rev-vdW-DF2 run on conversion of surface-bound cyclo[CCHCHCH(O)CHCH] to cyclo[CCCHCH(O)CHCH] by O adatoms, with OH* as co-product, on Ir(100) (remark: the barrier may be too low, as DFT didn't follow the whole path) finished: stretched C-H bond length in the TS geometry (bond breaking) = 1.54 angstrom, transition-state H–O distance for the bond being formed = 1.11 angstrom, magnitude of the TS imaginary frequency with the slab atoms held fixed = 601 cm^-1, net Bader charge on the adsorbate in the activated complex = -1.35 e, ZPE correction to Ea,fwd = -0.12 eV
rev-vdW-DF2 run on reaction Mo(CH2CHCH2)Cp(CO)2* → Mo(CH2CHCH)Cp(CO)2* + H* on Mo(110) precovered with 4.6 NH per nm², periodic surface cell of 1.75 square nanometres (remark: the barrier may be too high, as the path starts above the reactants' lowest state) finished: stretched C-H bond length in the TS geometry (bond breaking) = 1.57 angstrom, magnitude of the TS imaginary frequency with the slab atoms held fixed = 1041 cm^-1, net Bader charge on the adsorbate in the activated complex = -2.95 e, ZPE correction to Ea,fwd = -0.12 eV